crystal	symmetry	system	theory	remark	result
bare Mo(110)	-	surface Mo atom (bonded to 10 Mo, and to 2 C and Ru of the adsorbate; 0.1 Å below the adsorbate-free surface's top heavy atom) beside intact adsorbed tricarbonyl(1,3-cyclohexadiene)ruthenium, coverage 0.89 per nm²	r2SCAN on r2SCAN+rVV10 geometries	-	Bader charge on Mo in the ground state 0.33 e; final-state partial charge on Mo from Bader analysis, including the charge of the core hole -0.14 e
CoSi2	Fm-3m	Mo migration by the interstitial mechanism	r2SCAN	-	q<sub>Bader</sub>(Mo) at the transition state 0.08 e; magnetic moment of Mo at the transition state 0.0 μB; saddle-point relaxation volume 14.9 Å^3; d<sub>min</sub>(Mo-Si) at the TS 2.34 angstrom; d<sub>min</sub>(Mo-Co) at the TS 2.82 angstrom
α-cristobalite SiO<sub>2</sub>(101) slab with single (Q3) silanols at a coverage of 4.9 nm⁻²	-	Mo atom (in C4H13MoN2; bonded to H and 2 N, and to O of the surface) of the adsorbed product of the step O-Mo(NMe2)3* → O-MoH(NMe2)2* + MeN=CH2 (earlier: Mo(NMe2)4 binds at O-H and loses NMe2 as HNMe2), adsorption density 0.61 nm⁻²	r2SCAN on r2SCAN+rVV10 geometries	not fully relaxed in its magnetic state; the product may have lower forms	Bader charge on Mo in the ground state 1.73 e; final-state partial charge on Mo from Bader analysis, including the charge of the core hole 1.54 e; Bader electrons gained by the adsorbate upon core-hole creation (overestimates the charge transfer) 0.27
OH–Si(111) with 100% coverage of the atop sites	-	Mo atom (in ClMoO2; bonded to 2 O and Cl, and to O of the surface) of the adsorbed product of the step O-H* + MoO2Cl2 → O-MoO2Cl* + HCl, adsorption density 0.87 nm⁻²	r2SCAN on r2SCAN+rVV10 geometries	an idealized termination; the product may have lower forms; less sure, as electrons probably drifted into a level that the hole pulls down	final-state partial charge on Mo from Bader analysis, including the charge of the core hole 2.19 e; Bader electrons gained by the adsorbate upon core-hole creation (overestimates the charge transfer) 0.82